Computed values

LaSn₃SiP₃S₁₂ (space group P1); r²SCAN; density: 3.49 g/cm³; energy above competing phases: 15 meV/atom; cohesive energy: 3.93 eV/atom
W4Mo3Te6S8 (space group R3); r²SCAN+rVV10; density: 7.43 g/cm³; energy above competing phases: 49 meV/atom; cohesive energy: 4.95 eV/atom
YCuZn4 (space group P-6m2), (21-30) surface; PBEsol; surface energy: 1.5 J/m2
CaYIr₄ (space group P6₃mc); r²SCAN; formation energy: -0.7 eV/atom